DFT results

compound & space group & case & method & mean nearest-neighbour distance [Å] & mean distance between the niobium site and the 4 closest atoms [Å] \\
\hline
tetragonal Ti$_2$Nb$_2$N$_3$ & I4/mmm & at the lattice parameters of Ti$_2$Mo$_2$N$_3$ & r2SCAN & 2.066 & 2.102 \\